Computed values

compound & space group & theory & remark & magnetic moment [μB per atom] \\
\hline
Na$_{2}$NiH$_{6}$ & #225 & r2SCANh & - & 0.0 \\
Zn$_{3}$CoTe$_{5}$ & #194 & r2SCAN+rVV10 & the magnetic order is undecided & 0.2 \\
thallium lead iodide & #63 & r2SCAN+rVV10 & - & 0.0 \\
CrFeP2 & Pmn21 & r2SCAN meta-GGA & - & 0.8 \\